{"formula": "Mg2Cu4Al3", "sg": "Cmce", "xc": "r2SCAN", "volume-normalized absorption cross section of a small nanosphere in water (400–700 nm) [μm²/μm³]": 14, "volume-normalized absorption cross section of a small nanosphere in water (700–1350 nm) [μm²/μm³]": 3.0}
{"formula": "Pd3Al2", "sg": "P6_3/mmc", "xc": "r2SCAN", "mean net atomic charge of Pd from Bader analysis [e]": -1.16, "mean net atomic charge of Al from Bader analysis [e]": 1.74}
{"formula": "Rb2Li2P2Se6", "sg": "C2/m", "xc": "r2SCAN+rVV10", "energy above the convex hull [meV/atom]": 39, "atomisation energy per atom [eV/atom]": 3.23, "ρ_calc [g/cm³]": 3.50}
{"formula": "Sc3PtGa3Ge2", "sg": "P-62m", "xc": "r2SCAN", "N(EF) [per eV per atom]": 0.51}